Computed values

* α-quartz SiO2 [P3221], As on Si's site next to S on O's site, charge +1, atom: S with 1 As at 2.10 Å and 1 Si at 2.14 Å, part of the defect: HSE06 ΔSCF on r2SCAN geometries (remark: such values missed their lab check, which had only other elements) S 2p BE shift referenced to the sulfur-on-oxygen defect with charge 0 2.33 eV
* tungstenite (WS₂) [P6₃/mmc, no. 194], C-C pair (CS–CS), 2H polytype, at the measured lattice, charge 0, atom: S with 3 W at 2.40 Å, 3.2 Å from the defect: HSE06 ΔSCF on r2SCAN geometries (remark: such values missed their lab check, which had only other elements) ΔBE(S 2p) vs. defect-free bulk -0.18 eV
* Si, S-Sn pair (SSi–SnSi), charge +2, atom: S with 3 Si at 2.38 to 2.39 Å and 1 Sn at 2.69 Å, part of the defect: HSE06 ΔSCF on r2SCAN geometries (remark: such values missed their lab check, which had only other elements; one k-point can split like atoms by about 0.3 eV; less sure, as charge may have moved towards the hole) S 2p BE shift referenced to the sulfur-on-silicon defect with charge 0 1.30 eV
* AlN, S-vacancy pair (SN–VN), charge 0, atom: S with 4 Al at 2.21 to 2.31 Å, part of the defect: r2SCAN ΔSCF (remark: such values missed their lab check, which had only other elements) S 2p BE shift referenced to the sulfur-on-nitrogen defect with charge +1 -0.58 eV, initial-state contribution to the S 2p core-level shift relative to substitutional S on the N site in charge state +1 -0.43 eV, core-hole screening contribution to the S 2p binding-energy shift with respect to substitutional S_N with charge +1 -0.15 eV